Q: What does r²SCAN+rVV10 give for Na(110) bonded to ε-TaN-type TaN(10−11)?
A: The ideal work of separation is 1.25 J/m2, the work of adhesion (capped at twice the metal surface energy) is 0.526 J/m2, the θc is 0 ° and the interface spacing is 1.78 Å.

Q: What does r²SCAN+rVV10 give for P42/nmc HfO2(101) on Pmn21 Cu2CdSiSe4(110)?
A: The ideal work of separation is 0.455 J/m2, the shortest film–substrate distance is 2.32 Å and the dipole-induced potential shift at the interface is -0.199 eV.

Q: What does r²SCAN+rVV10 with HSE06 band edges give for Fm-3m Al(100) on P42/nmc ZrO2(001) (remark: this method failed a lab check: a barrier's change between two metals on one substrate)?
A: The n-type Schottky barrier height is 0.669 eV and the p-type Schottky barrier height is 5.02 eV.
In the lab, Al on ZrO2 shows a Schottky barrier for electrons of 1.6 eV (film, internal photoemission).

Q: What does r²SCAN+rVV10 with HSE06 band edges give for fcc Pd(111) on a SnSe(100) (Pnma) substrate (remark: this method failed a lab check: a barrier's change between two metals on one substrate)?
A: The n-type Schottky barrier height is 0.274 eV and the p-type Schottky barrier height is 0.708 eV.